Relaxed structures from a DFT study of interstitial Mn at the 90° Shockley partial in Si (Fd-3m)

They can include metastable forms and reference structures, such as a clean host or a free molecule. Learned potentials proposed many of the starting structures, and made any amorphous part.

The defect in the dipole's cell (MnSi576, charge +2, net moment 5 μB), relaxed in r2SCAN:
577
Lattice="18.8602 -18.9094 0.0129 21.0645 18.9094 -0.0214 0 0 15.3992" pbc="T T T"
Si 19.643 -16.148 0.019
Si 21.831 -15.347 0.02
Si 15.073 -12.992 0.015
Si 21.738 -12.99 0.014
Si 17.295 -12.2 0.017
Si 23.924 -12.163 0.012
Si 10.55 -9.859 0.017
Si 17.261 -9.836 0.013
Si 23.897 -9.821 0.008
Si 19.487 -9.054 0.012
Si 19.513 -6.695 0.012
Si 26.116 -6.705 0
Si 28.348 -5.988 0.017
Si 8.26 -5.882 0.011
Si 15.069 -5.896 0.006
Si 21.741 -5.908 0.008
Si 21.832 -3.551 0.009
Si 28.383 -3.635 0.042
Si 15.165 -3.53 0.004
Si 3.681 -2.757 0.021
Si 17.439 -2.756 0.005
Si 24.066 -2.767 0.003
Si 17.733 -0.407 0.013
Si 1.084 0.398 0.031
Si 19.97 0.401 -0.005
Si 20.254 2.75 0.006
Si 34.023 2.715 0.013
Si 7.339 2.789 0.002
Si 13.743 2.894 0.017
Si 29.337 3.443 0.046
Si 15.952 3.605 0.007
Si 22.501 3.551 0.006
Si 36.234 3.554 0.005
Si 29.362 5.842 0.022
Si 16.015 5.939 0.01
Si 22.614 5.908 0.004
Si 31.612 6.648 0
Si 18.225 6.71 0.003
Si 24.857 6.685 0.007
Si 11.646 9.057 -0.01
Si 18.25 9.055 0.005
Si 24.892 9.051 0.004
Si 13.851 9.818 0.026
Si 20.457 9.849 -0.001
Si 27.128 9.831 0.015
Si 20.425 12.204 -0.003
Si 27.104 12.207 0.002
Si 16.029 12.93 -0.01
Si 22.633 12.995 -0.004
Si 22.539 15.354 -0.006
Si 18.112 16.132 -0.009
Si 30.67 -2.916 0.149
Si 3.349 -0.398 0.082
Si 7.629 0.427 0.072
Si 13.835 12.151 0.058
Si 13.347 0.612 0.263
Si 31.247 -0.605 0.698
Si 11.134 0.615 1.255
Si 33.437 -0.608 1.7
Si 11.719 -3.423 1.806
Si 10.577 2.866 1.76
Si 16.328 -16.142 1.943
Si 18.529 -15.342 1.945
Si 18.424 -12.986 1.939
Si 25.024 -12.961 1.923
Si 13.902 -12.251 1.939
Si 20.632 -12.198 1.937
Si 13.893 -9.859 1.931
Si 20.596 -9.842 1.934
Si 27.187 -9.823 1.909
Si 16.133 -9.062 1.94
Si 29.406 -9.106 1.926
Si 9.432 -9.038 1.944
Si 22.805 -9.046 1.935
Si 29.41 -6.784 1.945
Si 16.164 -6.686 1.942
Si 22.828 -6.695 1.933
Si 9.435 -6.634 1.931
Si 18.411 -5.908 1.938
Si 25.047 -5.919 1.929
Si 11.687 -5.822 1.87
Si 25.123 -3.567 1.925
Si 4.834 -3.534 1.95
Si 18.511 -3.545 1.941
Si 33.77 -2.911 1.935
Si 20.761 -2.753 1.933
Si 14.056 -2.701 1.909
Si 21.032 -0.401 1.914
Si 27.56 -0.411 1.929
Si 23.3 0.401 1.872
Si 37.713 0.407 1.915
Si 23.611 2.748 1.918
Si 4.076 2.76 1.935
Si 16.964 2.756 1.937
Si 32.747 3.392 1.932
Si 19.189 3.548 1.934
Si 25.902 3.502 1.92
Si 6.227 3.607 1.905
Si 12.711 3.728 1.922
Si 32.724 5.808 1.922
Si 19.296 5.903 1.93
Si 25.987 5.879 1.921
Si 12.735 6.035 1.931
Si 14.949 6.736 1.935
Si 21.518 6.7 1.929
Si 8.342 6.763 1.862
Si 28.268 9.035 1.938
Si 14.957 9.063 1.947
Si 21.556 9.059 1.928
Si 17.155 9.843 1.931
Si 23.78 9.848 1.927
Si 17.124 12.185 1.93
Si 23.757 12.213 1.925
Si 19.314 12.987 1.924
Si 25.98 13.009 1.927
Si 19.217 15.337 1.917
Si 21.4 16.144 1.917
Si 21.084 18.502 1.927
Si 31.602 -6.019 2.021
Si 27.345 -2.797 1.971
Si 7.058 -2.706 1.957
Si 14.527 -0.373 2.01
Si 4.479 0.414 2.002
Si 16.744 0.402 1.961
Si 30.398 2.654 2.023
Si 28.25 6.634 1.961
Si 31.593 -3.69 2.131
Si 6.792 -0.339 2.108
Si 29.816 0.342 2.326
Si 11.232 -0.342 3.462
Si 34.283 0.357 3.72
Si 9.467 3.681 3.695
Si 26.088 -9.076 3.84
Si 12.777 -9.029 3.848
Si 12.792 -6.63 3.825
Si 10.659 -2.648 3.754
Si 24.276 -0.408 3.825
Si 36.588 -0.418 3.793
Si 1.103 0.406 3.848
Si 26.481 0.406 3.828
Si 33.995 2.718 3.836
Si 13.684 2.782 3.828
Si 22.517 3.545 3.847
Si 36.22 3.54 3.838
Si 22.626 5.908 3.848
Si 9.449 6.005 3.765
Si 24.872 6.688 3.845
Si 24.911 9.064 3.846
Si 20.416 12.194 3.85
Si 27.147 12.254 3.847
Si 22.622 12.986 3.847
Si 22.521 15.342 3.842
Si 18.118 16.145 3.841
Si 19.648 -16.145 3.87
Si 21.834 -15.342 3.871
Si 15.068 -13.005 3.86
Si 21.734 -12.992 3.863
Si 17.292 -12.21 3.862
Si 23.926 -12.197 3.858
Si 10.548 -9.867 3.863
Si 23.888 -9.854 3.856
Si 17.263 -9.846 3.86
Si 19.488 -9.061 3.859
Si 19.518 -6.702 3.857
Si 26.089 -6.749 3.854
Si 28.303 -6.047 3.855
Si 15.053 -5.869 3.865
Si 21.743 -5.908 3.857
Si 8.323 -5.802 3.865
Si 28.334 -3.739 3.875
Si 21.843 -3.553 3.851
Si 34.83 -3.62 3.894
Si 15.124 -3.493 3.87
Si 8.31 -3.387 3.855
Si 3.656 -2.766 3.865
Si 24.072 -2.762 3.852
Si 17.417 -2.743 3.868
Si 3.335 -0.406 3.871
Si 17.718 -0.394 3.922
Si 13.429 0.425 3.902
Si 19.988 0.399 3.874
Si 20.267 2.75 3.855
Si 26.987 2.724 3.879
Si 7.294 2.892 3.857
Si 15.9 3.553 3.858
Si 29.36 5.825 3.912
Si 15.992 5.905 3.86
Si 31.611 6.638 3.856
Si 18.207 6.687 3.853
Si 11.642 6.769 3.852
Si 18.239 9.037 3.852
Si 11.64 9.089 3.861
Si 13.857 9.812 3.877
Si 20.446 9.838 3.853
Si 27.15 9.862 3.855
Si 13.848 12.135 3.914
Si 16.027 12.948 3.865
Si 30.462 -2.87 4.043
Si 29.33 3.421 3.979
Si 7.702 0.602 4.124
Si 29.9 -0.625 4.541
Si 9.906 0.606 5.124
Si 27.692 -0.622 5.531
Si 10.444 2.85 5.628
Si 11.709 -3.434 5.739
Si 33.418 -0.436 5.729
Si 37.706 0.4 5.715
Si 8.356 6.744 5.714
Si 21.109 18.51 5.747
Si 16.304 -16.152 5.79
Si 18.512 -15.354 5.794
Si 18.414 -12.996 5.791
Si 25.022 -12.946 5.797
Si 13.944 -12.202 5.785
Si 20.623 -12.208 5.789
Si 20.586 -9.853 5.787
Si 13.916 -9.827 5.771
Si 27.193 -9.833 5.761
Si 22.794 -9.063 5.781
Si 29.398 -9.069 5.794
Si 9.431 -9.045 5.79
Si 16.152 -9.046 5.782
Si 16.179 -6.68 5.778
Si 22.812 -6.718 5.783
Si 29.398 -6.746 5.803
Si 9.434 -6.644 5.786
Si 31.602 -6.007 5.844
Si 18.424 -5.906 5.781
Si 25.022 -5.95 5.777
Si 11.681 -5.831 5.764
Si 4.819 -3.551 5.781
Si 25.081 -3.615 5.781
Si 18.529 -3.548 5.779
Si 27.288 -2.902 5.773
Si 20.78 -2.752 5.779
Si 33.71 -2.796 5.789
Si 7.028 -2.708 5.771
Si 14.017 -2.695 5.819
Si 21.058 -0.403 5.79
Si 4.316 0.407 5.824
Si 16.586 0.407 5.846
Si 23.294 0.409 5.777
Si 16.952 2.749 5.784
Si 4.079 2.772 5.784
Si 23.596 2.757 5.78
Si 19.186 3.54 5.777
Si 25.867 3.537 5.786
Si 32.863 3.518 5.791
Si 6.236 3.628 5.801
Si 12.657 3.582 5.754
Si 12.703 5.927 5.762
Si 19.294 5.899 5.777
Si 25.972 5.902 5.78
Si 32.787 5.889 5.777
Si 14.914 6.694 5.784
Si 21.521 6.69 5.774
Si 28.23 6.664 5.808
Si 14.938 9.033 5.799
Si 21.556 9.05 5.774
Si 28.26 9.051 5.786
Si 17.146 9.813 5.778
Si 23.781 9.835 5.773
Si 17.126 12.154 5.777
Si 23.752 12.2 5.769
Si 19.309 12.986 5.773
Si 25.973 12.994 5.771
Si 19.221 15.342 5.77
Si 21.407 16.147 5.769
Si 31.587 -3.685 5.905
Si 6.525 -0.374 5.884
Si 14.263 -0.334 5.947
Si 30.641 2.686 5.89
Si 31.236 0.38 6.17
Si 9.812 -0.374 7.309
Si 26.765 0.342 7.536
Si 10.408 -2.681 7.597
Si 24.446 -0.413 7.64
Si 34.521 0.376 7.612
Si 9.464 3.673 7.587
Si 9.441 5.996 7.641
Si 19.642 -16.149 7.72
Si 21.83 -15.348 7.72
Si 15.074 -12.992 7.715
Si 21.738 -12.992 7.714
Si 17.295 -12.2 7.717
Si 23.922 -12.164 7.712
Si 10.55 -9.859 7.717
Si 17.262 -9.835 7.713
Si 23.897 -9.823 7.708
Si 19.488 -9.052 7.712
Si 12.786 -9.049 7.698
Si 26.104 -9.043 7.685
Si 12.814 -6.664 7.675
Si 19.516 -6.692 7.712
Si 26.125 -6.704 7.7
Si 8.26 -5.882 7.71
Si 15.07 -5.895 7.705
Si 21.744 -5.904 7.708
Si 28.336 -5.936 7.721
Si 28.385 -3.591 7.731
Si 34.814 -3.637 7.687
Si 8.185 -3.509 7.699
Si 15.167 -3.53 7.704
Si 21.847 -3.545 7.709
Si 3.682 -2.757 7.721
Si 17.442 -2.756 7.705
Si 24.08 -2.753 7.701
Si 17.735 -0.407 7.713
Si 36.728 -0.412 7.667
Si 1.082 0.398 7.735
Si 19.973 0.4 7.694
Si 20.256 2.749 7.706
Si 27.026 2.7 7.666
Si 34.021 2.711 7.715
Si 7.339 2.789 7.702
Si 13.743 2.894 7.716
Si 29.332 3.439 7.743
Si 22.504 3.548 7.705
Si 15.952 3.604 7.706
Si 36.23 3.554 7.706
Si 29.364 5.836 7.721
Si 16.015 5.939 7.708
Si 22.616 5.906 7.704
Si 31.611 6.649 7.7
Si 11.645 6.737 7.682
Si 18.225 6.709 7.703
Si 24.859 6.683 7.706
Si 24.893 9.049 7.703
Si 11.644 9.06 7.689
Si 18.25 9.055 7.705
Si 13.849 9.821 7.724
Si 20.457 9.849 7.699
Si 27.129 9.829 7.713
Si 20.425 12.204 7.697
Si 27.104 12.205 7.701
Si 16.023 12.938 7.69
Si 22.633 12.995 7.696
Si 22.539 15.354 7.694
Si 18.109 16.134 7.691
Si 3.348 -0.398 7.784
Si 7.629 0.427 7.772
Si 13.831 12.153 7.756
Si 30.595 -2.854 7.855
Si 13.347 0.612 7.963
Si 31.14 -0.613 8.354
Si 11.134 0.615 8.954
Si 33.339 -0.606 9.365
Si 11.719 -3.423 9.505
Si 10.577 2.866 9.459
Si 16.326 -16.144 9.643
Si 18.527 -15.343 9.645
Si 18.423 -12.987 9.639
Si 25.023 -12.962 9.623
Si 13.9 -12.251 9.639
Si 20.631 -12.198 9.637
Si 13.894 -9.859 9.63
Si 20.596 -9.843 9.633
Si 27.186 -9.824 9.605
Si 16.134 -9.061 9.64
Si 29.403 -9.102 9.625
Si 9.432 -9.038 9.643
Si 22.804 -9.045 9.634
Si 29.402 -6.782 9.627
Si 16.165 -6.685 9.641
Si 22.83 -6.695 9.631
Si 9.435 -6.634 9.63
Si 18.412 -5.907 9.637
Si 25.046 -5.914 9.623
Si 11.687 -5.822 9.569
Si 25.135 -3.563 9.625
Si 4.835 -3.535 9.649
Si 18.515 -3.544 9.641
Si 33.752 -2.895 9.628
Si 20.767 -2.752 9.63
Si 14.056 -2.7 9.608
Si 21.038 -0.401 9.613
Si 27.615 -0.432 9.573
Si 23.307 0.396 9.558
Si 37.705 0.405 9.62
Si 23.615 2.744 9.618
Si 4.075 2.76 9.634
Si 16.964 2.756 9.636
Si 32.74 3.393 9.63
Si 19.19 3.548 9.633
Si 25.906 3.501 9.609
Si 6.226 3.606 9.605
Si 12.711 3.728 9.621
Si 32.724 5.808 9.621
Si 19.296 5.902 9.629
Si 25.988 5.877 9.62
Si 12.735 6.035 9.629
Si 14.95 6.734 9.633
Si 21.519 6.699 9.627
Si 8.341 6.763 9.562
Si 28.268 9.034 9.638
Si 14.957 9.061 9.642
Si 21.556 9.059 9.627
Si 17.155 9.844 9.629
Si 23.78 9.848 9.626
Si 17.123 12.186 9.626
Si 23.757 12.212 9.624
Si 19.313 12.988 9.623
Si 25.98 13.008 9.626
Si 19.216 15.338 9.615
Si 21.399 16.143 9.617
Si 21.079 18.501 9.63
Si 31.594 -6.019 9.718
Si 27.349 -2.787 9.654
Si 7.058 -2.706 9.657
Si 14.528 -0.373 9.709
Si 4.479 0.414 9.702
Si 16.745 0.402 9.66
Si 30.392 2.658 9.728
Si 28.25 6.634 9.658
Si 31.583 -3.695 9.777
Si 6.792 -0.34 9.808
Si 29.805 0.356 9.997
Si 11.232 -0.342 11.162
Si 34.241 0.338 11.384
Si 26.471 0.419 11.419
Si 9.468 3.68 11.395
Si 26.088 -9.076 11.537
Si 12.777 -9.028 11.547
Si 26.089 -6.748 11.546
Si 12.792 -6.629 11.525
Si 28.304 -6.05 11.547
Si 24.073 -2.762 11.544
Si 10.659 -2.648 11.454
Si 24.273 -0.407 11.522
Si 36.561 -0.419 11.491
Si 1.103 0.405 11.547
Si 33.988 2.706 11.529
Si 13.684 2.782 11.527
Si 22.517 3.545 11.542
Si 36.213 3.534 11.537
Si 22.626 5.908 11.547
Si 9.449 6.005 11.463
Si 24.872 6.688 11.542
Si 18.239 9.037 11.55
Si 24.911 9.064 11.546
Si 20.416 12.194 11.547
Si 27.147 12.254 11.547
Si 22.622 12.985 11.546
Si 22.521 15.341 11.541
Si 18.115 16.146 11.539
Si 19.648 -16.146 11.57
Si 21.834 -15.342 11.57
Si 15.065 -13.009 11.559
Si 21.734 -12.992 11.562
Si 17.289 -12.213 11.562
Si 23.926 -12.197 11.557
Si 10.548 -9.865 11.563
Si 23.888 -9.854 11.554
Si 17.261 -9.848 11.559
Si 19.487 -9.062 11.558
Si 19.517 -6.702 11.557
Si 15.053 -5.869 11.564
Si 21.742 -5.908 11.554
Si 8.323 -5.802 11.564
Si 28.336 -3.741 11.552
Si 21.843 -3.553 11.553
Si 34.827 -3.618 11.572
Si 15.124 -3.492 11.569
Si 8.31 -3.387 11.555
Si 3.656 -2.767 11.565
Si 17.418 -2.742 11.566
Si 3.335 -0.407 11.571
Si 17.718 -0.393 11.621
Si 13.429 0.425 11.601
Si 19.988 0.399 11.57
Si 20.268 2.75 11.554
Si 26.987 2.73 11.576
Si 7.294 2.891 11.556
Si 15.9 3.553 11.557
Si 29.358 5.832 11.615
Si 15.992 5.905 11.558
Si 31.611 6.64 11.554
Si 18.207 6.687 11.552
Si 11.642 6.768 11.551
Si 11.64 9.087 11.554
Si 13.859 9.805 11.574
Si 20.446 9.838 11.551
Si 27.15 9.862 11.554
Si 13.851 12.126 11.599
Si 16.026 12.95 11.56
Si 30.468 -2.88 11.712
Si 29.326 3.433 11.674
Si 7.703 0.602 11.824
Si 29.914 -0.629 12.207
Si 9.906 0.606 12.824
Si 27.636 -0.624 13.135
Si 10.444 2.85 13.328
Si 11.709 -3.433 13.439
Si 33.412 -0.454 13.422
Si 37.699 0.398 13.404
Si 8.356 6.742 13.413
Si 21.105 18.509 13.444
Si 16.303 -16.153 13.486
Si 18.511 -15.355 13.493
Si 18.413 -12.997 13.49
Si 25.022 -12.947 13.495
Si 13.942 -12.205 13.483
Si 20.623 -12.209 13.488
Si 20.585 -9.853 13.486
Si 13.914 -9.829 13.47
Si 27.192 -9.834 13.457
Si 22.794 -9.064 13.479
Si 29.399 -9.08 13.492
Si 9.43 -9.044 13.49
Si 16.15 -9.048 13.481
Si 29.406 -6.757 13.484
Si 16.178 -6.681 13.478
Si 22.809 -6.718 13.481
Si 9.434 -6.643 13.486
Si 25.023 -5.954 13.471
Si 31.612 -6.029 13.536
Si 18.422 -5.907 13.48
Si 11.681 -5.83 13.463
Si 4.819 -3.551 13.481
Si 25.069 -3.619 13.483
Si 18.525 -3.548 13.478
Si 27.287 -2.921 13.459
Si 20.775 -2.752 13.477
Si 33.72 -2.81 13.483
Si 7.028 -2.708 13.471
Si 14.016 -2.695 13.518
Si 21.051 -0.403 13.49
Si 4.318 0.407 13.522
Si 16.585 0.408 13.545
Si 23.286 0.414 13.465
Si 16.952 2.75 13.484
Si 4.079 2.772 13.483
Si 23.591 2.761 13.481
Si 19.185 3.541 13.476
Si 25.862 3.541 13.478
Si 32.863 3.512 13.485
Si 6.236 3.628 13.5
Si 12.657 3.582 13.454
Si 12.703 5.926 13.461
Si 19.294 5.899 13.476
Si 25.971 5.906 13.48
Si 32.783 5.887 13.475
Si 14.915 6.692 13.484
Si 21.52 6.691 13.473
Si 28.228 6.67 13.508
Si 14.939 9.032 13.498
Si 21.556 9.051 13.473
Si 28.259 9.056 13.487
Si 17.146 9.813 13.476
Si 23.78 9.836 13.472
Si 17.127 12.154 13.471
Si 23.752 12.201 13.468
Si 19.31 12.986 13.471
Si 25.973 12.994 13.47
Si 19.22 15.342 13.465
Si 21.406 16.147 13.467
Si 31.601 -3.71 13.559
Si 6.526 -0.374 13.584
Si 14.263 -0.334 13.647
Si 30.633 2.692 13.587
Si 31.216 0.378 13.875
Si 9.813 -0.373 15.009
Si 26.694 0.376 15.236
Si 10.408 -2.681 15.296
Mn 28.918 -1.053 15.253
Si 24.4 -0.427 15.342
Si 34.526 0.382 15.292
Si 9.464 3.673 15.287
Si 9.441 5.996 15.341
Si 12.786 -9.05 15.398
Si 26.109 -9.047 15.385
Si 12.813 -6.665 15.375
Si 34.82 -3.645 15.385
Si 8.185 -3.509 15.399
Si 36.734 -0.413 15.362
Si 27.024 2.726 15.367
Si 11.646 6.735 15.382
